Computed values

Task: estimate the DFT-HSE06 result for a (0 0 1) slab of BaNb₂O₆ (space group No. 20) (half a plane of O termination above O, from the bulk band edges).
Answer: VBM depth below vacuum 8.26 eV

Q: What does DFT-HSE06 give for the (10-1) surface of La2SiO5 (space group C2/c) (ending in half a plane of O over O, from the bulk band edges)?
A: The VBM depth below vacuum is 6.84 eV.

Task: estimate the r²SCAN+rVV10 result for the (010) surface of Mg3Te2Se (space group Cc) (ending in Mg over MgTeSe, from the bulk band edges).
Answer: VBM depth below vacuum 6.05 eV

Q: What does DFT-HSE06 give for a (1 0 0) slab of Ruddlesden-Popper Ba₃Zr₂S₇ (space group No. 139) (Ba₃Zr₂S₇ termination above Ba₃Zr₂S₇, from the bulk band edges)?
A: The VBM depth below vacuum is 5.27 eV.

Q: What does r²SCAN+rVV10 give for a (10-10) slab of wurtzite MgSe (MgSe termination above MgSe, from the bulk band edges)?
A: The VBM depth below vacuum is 6.62 eV.

Task: estimate the DFT-HSE06 result for the (311) surface of SrTi(PO4)2 (space group C2/c) (ending in half a plane of O over half a plane of O and O, from the bulk band edges).
Answer: VBM depth below vacuum 9.07 eV

Task: estimate the DFT-r2SCAN result for a (1 0 0) slab of TiFeRhAl (space group No. 216) (FeRh termination above TiAl, from the bulk band edges).
Answer: VBM depth below vacuum 3.98 eV

Q: What does DFT-HSE06 give for a (0 0 1) slab of Ba₂Bi₂O₂Se₃ (space group No. 12) (half a plane of Se termination above Bi, Se and O, from the bulk band edges)?
A: The VBM depth below vacuum is 5.25 eV.

Task: estimate the DFT-HSE06 result for a (0 0 1) slab of C₁₂H₂₄MgO₂ (space group No. 2) (H₂C termination above 3 H, from the bulk band edges).
Answer: VBM depth below vacuum 4.39 eV

Q: What does r²SCAN+rVV10 give for a (1 0 1) slab of RbNaS (space group No. 129) (Rb termination above Na, from the bulk band edges)?
A: The VBM depth below vacuum is 3.15 eV.

Q: What does DFT-r2SCAN give for the (010) surface of BaNb2N4 (space group Cc) (ending in N over Nb, from the bulk band edges)?
A: The VBM depth below vacuum is 4.73 eV.

Task: estimate the DFT-HSE06 result for the (33-1) surface of Mg2ZnTe3 (space group Cc) (ending in Mg2ZnTe3 over Mg2ZnTe3, from the bulk band edges).
Answer: VBM depth below vacuum 6.10 eV